| Crystal | Space group | Method | Result |
|---|---|---|---|
| In2Sn7 | #162 | DFT (r2SCAN) | mean Bader basin volume (In) 25.8 Å³; mean Bader basin volume (Sn) 27.6 Å³ |
| Ca3Pd2Au | P4/mmm | DFT (r2SCAN) | mean Bader basin volume (Ca) 13.6 Å³; mean Bader basin volume (Pd) 30.0 Å³; mean Bader basin volume (Au) 32.3 Å³ |
| BaGeS3 | #14 | r2SCAN+rVV10 | mean Bader basin volume (Ba) 27.6 Å³; mean Bader basin volume (Ge) 12.5 Å³; mean Bader basin volume (S) 30.8 Å³ |
| LaNiZn3 | Cmcm | DFT (r2SCAN) | mean Bader basin volume (La) 22.4 Å³; mean Bader basin volume (Ni) 17.6 Å³; mean Bader basin volume (Zn) 16.9 Å³ |
| AcGaO3 | Pm-3m | DFT (r2SCAN) | mean Bader basin volume (Ga) 6.5 Å³; mean Bader basin volume (Ac) 19.6 Å³; mean Bader basin volume (O) 11.7 Å³ |
| beta-potassium chromate | - | DFT (r2SCAN) | mean Bader basin volume (K) 19.2 Å³; mean Bader basin volume (Cr) 7.1 Å³; mean Bader basin volume (O) 17.6 Å³ |
| RbK2SnSb3 | #8 | r2SCAN+rVV10 | mean Bader basin volume (Rb) 31.0 Å³; mean Bader basin volume (K) 24.9 Å³; mean Bader basin volume (Sn) 38.6 Å³; mean Bader basin volume (Sb) 49.7 Å³ |
| LiAuF4 | C2/c | DFT (r2SCAN) | mean Bader basin volume (Li) 3.0 Å³; mean Bader basin volume (Au) 17.4 Å³; mean Bader basin volume (F) 14.1 Å³ |